Simulation summary

Crystal  Space group  System  Functional  Result  experiment
TiCu4Al  P3m1, No. 156  -  DFT-r2SCAN  bulk modulus 149 GPa  -
LaAuO2  P63/mmc, No. 194  -  DFT-r2SCAN  volume 19.4 Å³/atom  -
W2O5  Cmmm  -  DFT-r2SCAN  formation energy -2.19 eV/atom  W2O5 (phase not stated): formation enthalpy = -1410 kJ/mol (298 K)
CaTi2O4-type MgAl2O4  -  -  DD-r2SCANH  excess of the least direct gap over the band gap by DD-r2SCANH 0.00 eV  -
InSbS2  R-3m  -  r2SCAN+rVV10  magnetic moment 0.00 μB/atom  -
Na2BaCuV2O8  C2/c, No. 15  -  DFT-r2SCAN  largest atomic moment 0.68 μB; magnetisation 0.00 T; lead of parallel spins over the best other order -1 meV per magnetic atom  -
murchisite (Cr5S6)  -  -  DFT-r2SCAN  density 4.11 g/cm³; energy above competing phases -2 meV/atom; cohesive energy 4.17 eV/atom; states at Fermi level 0.49 per eV per atom  density = 4.26 g/cm³ (trigonal)
Hf2Mn3Ge  P63/mmc  (10-11) surface  DFT-r2SCAN  surface energy 2.07 J/m2  -
Eu3Ga5  Cmcm, No. 63  -  DFT-r2SCAN  shear modulus 36.7 GPa; Young's modulus 89 GPa  -
TiCoNi2  Amm2, No. 38  -  PBEsol+DMFT at 600 K with a fixed double counting, paramagnetic  paramagnet's gap by DMFT 0.0 eV; mass enhancement by DMFT 1.57; electronic heat capacity coefficient γ by DMFT, per formula unit 16.1 mJ/(mol K²); largest instantaneous local moment along one axis by DMFT 1.62 μB; paramagnet's largest lasting local moment along one axis by DMFT 0.41 μB  -
In2Bi  P63/mmc, No. 194  -  DFT-r2SCAN  magnetic moment 0.00 μB/atom  -
Ca2GaGeN  P21/m, No. 11  (100) facet  DFT-r2SCAN  surface energy 0.75 J/m2  -